Computed values

With r2SCAN meta-GGA, we obtain for Ti2GaAl [No. 123] a bulk modulus of 125 GPa.
With r2SCAN meta-GGA, we obtain for Sr3Sn4 [No. 63] a mean atomic volume of 33.3 Å³/atom.